Calculated properties

Calculations on Rh(CH2CHCH2)(CO)2* dissociation into Rh(CO)2* and CH2CHCH2* on O-precovered Rh(211) (7.5 O/nm²) (slab area 1.07 × 10⁻¹⁴ cm² per cell) with harmonic transition-state theory on r²SCAN+rVV10//rev-vdW-DF2 (remark: the same calculation in rev-vdW-DF2 missed its lab check on clean surfaces' barriers; the layer rearranges into a higher form than its reference, and a lower one may exist; the slab's lower magnetic state isn't used; may be too fast, as any rise to the separated fragments isn't counted) yield a log10 of the forward rate constant in s⁻¹ at 200 °C of 9.1, a log10 of the forward rate constant in s⁻¹ at 300 °C of 9.9, a log10 of the forward rate constant in s⁻¹ at 400 °C of 10.4 and a log10 of the reactive uptake coefficient at 300 °C, excluding site blocking by the layer of 0.0.
Calculations on thermal ALD of ZrSi2 on Si-terminated ZrSi2(021) (axes c < a < b) from ZrCl4, then Si2H6 (doses: 10 Pa for 2 s then 100 Pa for 10 s, with 5 s purges) with a mean-field microkinetic model on optB88-vdW//rev-vdW-DF2 (worse than guessing on published processes) (remark: this model missed its lab check; some by-products' volatility is assumed; no growth of ZrSi2; that may be false, as this functional puts deposition too far uphill) yield a net per-cycle Si growth at 100 °C of 0.00 atoms/nm², a net per-cycle Zr growth at 100 °C of 0.00 atoms/nm², a net per-cycle Si growth at 200 °C of 0.00 atoms/nm², a net per-cycle Zr growth at 200 °C of 0.00 atoms/nm², a net per-cycle Si growth at 300 °C of 0.049 atoms/nm² and a net per-cycle Zr growth at 300 °C of 0.024 atoms/nm².